Compound	Symmetry	Functional	Result
TiPd6Te	P4/mmm	DFT (r2SCAN)	11 component of the elastic stiffness tensor in Voigt notation 216 GPa; 12 component of the elastic stiffness tensor in Voigt notation 143 GPa; 13 component of the elastic stiffness tensor in Voigt notation 123 GPa; 33 component of the elastic stiffness tensor in Voigt notation 203 GPa; 44 component of the elastic stiffness tensor in Voigt notation 37.8 GPa; 66 component of the elastic stiffness tensor in Voigt notation 81.2 GPa
AsLa8Sb5	I-4	r2SCAN+rVV10	11 component of the elastic stiffness tensor in Voigt notation 117 GPa; 12 component of the elastic stiffness tensor in Voigt notation 39.6 GPa; 13 component of the elastic stiffness tensor in Voigt notation 30.7 GPa; 33 component of the elastic stiffness tensor in Voigt notation 107 GPa; 44 component of the elastic stiffness tensor in Voigt notation 23.8 GPa; 66 component of the elastic stiffness tensor in Voigt notation 26.2 GPa
Mo2NbTa6	C2/m	DFT (r2SCAN)	46 component of the elastic stiffness tensor in Voigt notation -6.9 GPa
AgMgSe4Sn2	P2/m	DFT (r2SCAN)	11 component of the elastic stiffness tensor in Voigt notation 98.3 GPa; 12 component of the elastic stiffness tensor in Voigt notation 40.3 GPa; 13 component of the elastic stiffness tensor in Voigt notation 47.0 GPa; 22 component of the elastic stiffness tensor in Voigt notation 101 GPa; 23 component of the elastic stiffness tensor in Voigt notation 46.2 GPa; 33 component of the elastic stiffness tensor in Voigt notation 93.4 GPa
CuY3Zn3	C2/m	DFT (r2SCAN)	44 component of the elastic stiffness tensor in Voigt notation 42.5 GPa; 55 component of the elastic stiffness tensor in Voigt notation 22.9 GPa; 66 component of the elastic stiffness tensor in Voigt notation 25.6 GPa; 15 component of the elastic stiffness tensor in Voigt notation 5.5 GPa; 25 component of the elastic stiffness tensor in Voigt notation 1.8 GPa; 35 component of the elastic stiffness tensor in Voigt notation -4.8 GPa
Ag2CuF6Rh	P21/c	DFT (r2SCAN)	11 component of the elastic stiffness tensor in Voigt notation 113 GPa; 12 component of the elastic stiffness tensor in Voigt notation 85.6 GPa; 13 component of the elastic stiffness tensor in Voigt notation 89.5 GPa; 22 component of the elastic stiffness tensor in Voigt notation 97.6 GPa; 23 component of the elastic stiffness tensor in Voigt notation 78.1 GPa; 33 component of the elastic stiffness tensor in Voigt notation 110 GPa
VSe2F5	P-1	r2SCAN+U+rVV10	44 component of the elastic stiffness tensor in Voigt notation 16.5 GPa; 55 component of the elastic stiffness tensor in Voigt notation 19.5 GPa; 66 component of the elastic stiffness tensor in Voigt notation 27.6 GPa; 14 component of the elastic stiffness tensor in Voigt notation 15.0 GPa; 15 component of the elastic stiffness tensor in Voigt notation 0.2 GPa; 16 component of the elastic stiffness tensor in Voigt notation -0.4 GPa
Rh5Al2Si	Pbam	DFT (r2SCAN)	11 component of the elastic stiffness tensor in Voigt notation 358 GPa; 12 component of the elastic stiffness tensor in Voigt notation 148 GPa; 13 component of the elastic stiffness tensor in Voigt notation 171 GPa; 22 component of the elastic stiffness tensor in Voigt notation 379 GPa; 23 component of the elastic stiffness tensor in Voigt notation 170 GPa; 33 component of the elastic stiffness tensor in Voigt notation 381 GPa